Computed values

Crystal; Symmetry; System; Theory; Result
Mn5Si3-type Y5Si3; -; element: Si; r²SCAN; "surface energy γ of the lowest-energy face in its most stable termination 1.18 J m⁻²; silicon share of the lowest-energy facet viewed down the surface normal 38 %"
LaAc2V2N6; C2/m; -; r²SCAN; "surface energy γ of the lowest-energy face in its most stable termination 0.63 J m⁻²; WF of the most easily formed facet in its most stable termination 1.22 eV"
CsRh4ZnAs3; P4/mmm; -; r2SCAN+rVV10; "surface energy γ of the lowest-energy face in its most stable termination 0.47 J m⁻²; WF of the most easily formed facet in its most stable termination 1.26 eV"
Ba2Mg4Pt2Cu7; R-3m; -; r²SCAN; "surface energy γ of the lowest-energy face in its most stable termination 0.15 J m⁻²; WF of the most easily formed facet in its most stable termination 1.83 eV"
CaY14HfON15; P4mm; -; r2SCAN+rVV10; surface energy γ of the lowest-energy face in its most stable termination 2.44 J m⁻²
SrTh13RuS13; Cmcm; -; r2SCAN+rVV10; "surface energy γ of the lowest-energy face in its most stable termination 0.57 J m⁻²; WF of the most easily formed facet in its most stable termination 1.50 eV"
CsBaIr4As4; P4/mmm; -; r²SCAN; "surface energy γ of the lowest-energy face in its most stable termination 0.32 J m⁻²; WF of the most easily formed facet in its most stable termination 1.14 eV"
RbLa4As2Te3; P63/mmc; -; r²SCAN; "surface energy γ of the lowest-energy face in its most stable termination 0.41 J m⁻²; WF of the most easily formed facet in its most stable termination 0.76 eV"
SrY2Zr6N9; C2/m; -; r²SCAN; "surface energy γ of the lowest-energy face in its most stable termination 0.98 J m⁻²; WF of the most easily formed facet in its most stable termination 1.45 eV"
TiV5W3Ag; P4/nmm; -; r²SCAN; "surface energy γ of the lowest-energy face in its most stable termination 1.13 J m⁻²; WF of the most easily formed facet in its most stable termination 4.24 eV"
Cs2Zr7Ta2C6Bi4; P-1; -; r²SCAN; "surface energy γ of the lowest-energy face in its most stable termination 0.06 J m⁻²; WF of the most easily formed facet in its most stable termination 0.97 eV"
Ti13Si3B20; P-6m2; element: Si; r²SCAN; "surface energy γ of the lowest-energy face in its most stable termination 2.28 J m⁻²; WF of the most easily formed facet in its most stable termination 4.99 eV; silicon share of the lowest-energy facet viewed down the surface normal 87 %"